At the HISS level, V_O in bixbyite Y2O3 (N↑ − N↓ equivalent to 1 μB at q = +1 and 0 μB at q = 0) (remark: such values missed their lab check) shows a Franck–Condon relaxation energy in charge state +1 after a vertical transition from charge state 0 of 0.83 eV, a Huang–Rhys factor on the q = +1 potential energy surface, starting from the q = 0 structure of 18, an effective phonon frequency ħΩ for charge state +1 in the +1/0 configuration coordinate diagram of 38 meV, a Franck–Condon relaxation energy in charge state 0 after a vertical transition from charge state +1 of 0.80 eV, a Huang–Rhys factor on the q = 0 potential energy surface, starting from the q = +1 structure of 18 and an effective phonon frequency ħΩ for charge state 0 in the +1/0 configuration coordinate diagram of 38 meV.
At the HISS level, Os_Hf in monoclinic HfO2 in P21/c, No. 14 (N↑ − N↓ equivalent to 2 μB at q = 0 and 1 μB at q = -1) (remark: such values missed their lab check) shows a Franck–Condon relaxation energy in charge state 0 after a vertical transition from charge state -1 of 0.92 eV, a Huang–Rhys factor on the q = 0 potential energy surface, starting from the q = -1 structure of 17, an effective phonon frequency ħΩ for charge state 0 in the 0/-1 configuration coordinate diagram of 48 meV, a Franck–Condon relaxation energy in charge state -1 after a vertical transition from charge state 0 of 0.93 eV, a Huang–Rhys factor on the q = -1 potential energy surface, starting from the q = 0 structure of 17 and an effective phonon frequency ħΩ for charge state -1 in the 0/-1 configuration coordinate diagram of 47 meV.
At the DFT-r2SCAN level, the Sn_Si–H_i center in diamond cubic Si (N↑ − N↓ equivalent to 1 μB at q = 0 and 0 μB at q = -1) (remark: one charge is never the lowest (negative U); such values missed their lab check) shows a Franck–Condon relaxation energy in charge state 0 after a vertical transition from charge state -1 of 0.08 eV, a Huang–Rhys factor on the q = 0 potential energy surface, starting from the q = -1 structure of 4.5, an effective phonon frequency ħΩ for charge state 0 in the 0/-1 configuration coordinate diagram of 19 meV, a Franck–Condon relaxation energy in charge state -1 after a vertical transition from charge state 0 of 0.09 eV, a Huang–Rhys factor on the q = -1 potential energy surface, starting from the q = 0 structure of 4.6 and an effective phonon frequency ħΩ for charge state -1 in the 0/-1 configuration coordinate diagram of 19 meV.
At the DD-r²SCAN level, W_Zr in baddeleyite (ZrO2) (N↑ − N↓ equivalent to 1 μB at q = +1 and 2 μB at q = 0) (remark: such values missed their lab check) shows a Franck–Condon relaxation energy in charge state +1 after a vertical transition from charge state 0 of 0.99 eV, a Huang–Rhys factor on the q = +1 potential energy surface, starting from the q = 0 structure of 17, an effective phonon frequency ħΩ for charge state +1 in the +1/0 configuration coordinate diagram of 50 meV, a Franck–Condon relaxation energy in charge state 0 after a vertical transition from charge state +1 of 1.02 eV, a Huang–Rhys factor on the q = 0 potential energy surface, starting from the q = +1 structure of 19 and an effective phonon frequency ħΩ for charge state 0 in the +1/0 configuration coordinate diagram of 48 meV.
According to DD-r²SCAN, the V_Ga–H_i center in InGaZnO4 in P2/m, No. 10 (cation-ordered structure, total magnetic moment 1 μB for q = -1 and 0 μB for q = -2) (remark: one charge is never the lowest (negative U); such values missed their lab check) has a Franck–Condon relaxation energy in charge state -1 after a vertical transition from charge state -2 of 1.01 eV, a Huang–Rhys factor on the q = -1 potential energy surface, starting from the q = -2 structure of 38, an effective phonon frequency ħΩ for charge state -1 in the -1/-2 configuration coordinate diagram of 22 meV, a Franck–Condon relaxation energy in charge state -2 after a vertical transition from charge state -1 of 1.34 eV, a Huang–Rhys factor on the q = -2 potential energy surface, starting from the q = -1 structure of 43 and an effective phonon frequency ħΩ for charge state -2 in the -1/-2 configuration coordinate diagram of 28 meV.
According to HISS, Hf_Al in sapphire (Al2O3) (N↑ − N↓ equivalent to 0 μB at q = +1 and 1 μB at q = 0) (remark: such values missed their lab check) has a Franck–Condon relaxation energy in charge state +1 after a vertical transition from charge state 0 of 1.16 eV, a Huang–Rhys factor on the q = +1 potential energy surface, starting from the q = 0 structure of 14, an effective phonon frequency ħΩ for charge state +1 in the +1/0 configuration coordinate diagram of 74 meV, a Franck–Condon relaxation energy in charge state 0 after a vertical transition from charge state +1 of 1.16 eV, a Huang–Rhys factor on the q = 0 potential energy surface, starting from the q = +1 structure of 14 and an effective phonon frequency ħΩ for charge state 0 in the +1/0 configuration coordinate diagram of 73 meV.
According to DFT-r2SCAN, the H_i–H_i center in α-quartz SiO2 (N↑ − N↓ equivalent to 1 μB at q = -1 and 0 μB at q = -2) (remark: one charge is never the lowest (negative U); the pair isn't bound at some charges; such values missed their lab check) has a Franck–Condon relaxation energy in charge state -1 after a vertical transition from charge state -2 of 2.20 eV and a Franck–Condon relaxation energy in charge state -2 after a vertical transition from charge state -1 of 2.39 eV.
At the DD-r²SCAN level, Co on Si's site in 4H-SiC in P63mc (on the hexagonal site of Si, net spin 0 μB at charge +1 and 1 μB at charge 0) (remark: a lower electronic state was found; such values missed their lab check) shows a Franck–Condon relaxation energy in charge state +1 after a vertical transition from charge state 0 of 0.44 eV, a Huang–Rhys factor on the q = +1 potential energy surface, starting from the q = 0 structure of 6.4, an effective phonon frequency ħΩ for charge state +1 in the +1/0 configuration coordinate diagram of 63 meV, a Franck–Condon relaxation energy in charge state 0 after a vertical transition from charge state +1 of 0.43 eV, a Huang–Rhys factor on the q = 0 potential energy surface, starting from the q = +1 structure of 6.4 and an effective phonon frequency ħΩ for charge state 0 in the +1/0 configuration coordinate diagram of 60 meV.
According to HISS, Co_i in hexagonal GaN (N↑ − N↓ equivalent to 3 μB at q = +2 and 2 μB at q = +1) (remark: such values missed their lab check) has a Franck–Condon relaxation energy in charge state +2 after a vertical transition from charge state +1 of 0.66 eV, a Huang–Rhys factor on the q = +2 potential energy surface, starting from the q = +1 structure of 13, an effective phonon frequency ħΩ for charge state +2 in the +2/+1 configuration coordinate diagram of 46 meV, a Franck–Condon relaxation energy in charge state +1 after a vertical transition from charge state +2 of 0.67 eV, a Huang–Rhys factor on the q = +1 potential energy surface, starting from the q = +2 structure of 13 and an effective phonon frequency ħΩ for charge state +1 in the +2/+1 configuration coordinate diagram of 46 meV.
According to DD-r²SCAN, Bi_In in bixbyite In2O3 (In sublattice position coordinated by 6 O atoms, mean separation 2.19 Å, total spin magnetization 0 μB (charge state +2), 1 μB (charge state +1), metastable state of the +2 defect) (remark: from an extrapolated curve; such values missed their lab check) has a Franck–Condon relaxation energy in charge state +1 after a vertical transition from charge state +2 of 1.00 eV and a Huang–Rhys factor on the q = +1 potential energy surface, starting from the q = +2 structure of 19.
At the DFT-HSE06 level, interstitial H next to interstitial O in beta-Si3N4 in P63/m (net spin 0 μB at charge +1 and 1 μB at charge 0) (remark: one charge is never the lowest (negative U); from an extrapolated curve; such values missed their lab check) shows a Franck–Condon relaxation energy in charge state +1 after a vertical transition from charge state 0 of 2.50 eV and a Huang–Rhys factor on the q = +1 potential energy surface, starting from the q = 0 structure of 24.
According to HISS, As_O in monoclinic Ga2O3 (O sublattice position coordinated by 3 Ga atoms, mean separation 1.91 Å, total spin magnetization 1 μB (charge state +2), 0 μB (charge state +1), metastable state of the +1 defect) (remark: one charge is never the lowest (negative U); such values missed their lab check) has a Franck–Condon relaxation energy in charge state +2 after a vertical transition from charge state +1 of 1.21 eV, a Huang–Rhys factor on the q = +2 potential energy surface, starting from the q = +1 structure of 38, an effective phonon frequency ħΩ for charge state +2 in the +2/+1 configuration coordinate diagram of 27 meV, a Franck–Condon relaxation energy in charge state +1 after a vertical transition from charge state +2 of 1.22 eV, a Huang–Rhys factor on the q = +1 potential energy surface, starting from the q = +2 structure of 37 and an effective phonon frequency ħΩ for charge state +1 in the +2/+1 configuration coordinate diagram of 28 meV.
According to DFT-r2SCAN, interstitial C in wurtzite AlN in P63mc (net spin 0 μB at charge +4 and 1 μB at charge +3) (remark: one charge is never the lowest (negative U); the same atoms are lower as another defect; an unsure charge correction; such values missed their lab check) has a Franck–Condon relaxation energy in charge state +4 after a vertical transition from charge state +3 of 1.36 eV, a Huang–Rhys factor on the q = +4 potential energy surface, starting from the q = +3 structure of 19, an effective phonon frequency ħΩ for charge state +4 in the +4/+3 configuration coordinate diagram of 68 meV, a Franck–Condon relaxation energy in charge state +3 after a vertical transition from charge state +4 of 1.24 eV, a Huang–Rhys factor on the q = +3 potential energy surface, starting from the q = +4 structure of 18 and an effective phonon frequency ħΩ for charge state +3 in the +4/+3 configuration coordinate diagram of 63 meV.
According to DD-r²SCAN, Ag_Ge in alpha-Ge (N↑ − N↓ equivalent to 0 μB at q = +1 and 1 μB at q = 0) (remark: the spin is unsure; depends on the cell's size; such values missed their lab check) has a Franck–Condon relaxation energy in charge state +1 after a vertical transition from charge state 0 of 0.03 eV, a Huang–Rhys factor on the q = +1 potential energy surface, starting from the q = 0 structure of 6.1, an effective phonon frequency ħΩ for charge state +1 in the +1/0 configuration coordinate diagram of 5 meV, a Franck–Condon relaxation energy in charge state 0 after a vertical transition from charge state +1 of 0.05 eV, a Huang–Rhys factor on the q = 0 potential energy surface, starting from the q = +1 structure of 5.3 and an effective phonon frequency ħΩ for charge state 0 in the +1/0 configuration coordinate diagram of 9 meV.
According to HISS, Hg_Si in zinc-blende Si0.5Ge0.5 in F-43m, No. 216 (alloy with ordered site occupancy, spin-only moment 3 μ_B at charge state +1, 2 μ_B at charge state 0) (remark: the spin is unsure; such values missed their lab check) has a Franck–Condon relaxation energy in charge state +1 after a vertical transition from charge state 0 of 0.13 eV, a Huang–Rhys factor on the q = +1 potential energy surface, starting from the q = 0 structure of 8.7, an effective phonon frequency ħΩ for charge state +1 in the +1/0 configuration coordinate diagram of 15 meV, a Franck–Condon relaxation energy in charge state 0 after a vertical transition from charge state +1 of 0.15 eV, a Huang–Rhys factor on the q = 0 potential energy surface, starting from the q = +1 structure of 8.6 and an effective phonon frequency ħΩ for charge state 0 in the +1/0 configuration coordinate diagram of 17 meV.
According to DFT-HSE06, a vacancy of As in zinc-blende GaAs in F-43m (net spin 1 μB at charge 0 and 0 μB at charge -1) (remark: one charge is never the lowest (negative U); such values missed their lab check) has a Franck–Condon relaxation energy in charge state 0 after a vertical transition from charge state -1 of 0.43 eV and a Franck–Condon relaxation energy in charge state -1 after a vertical transition from charge state 0 of 0.70 eV.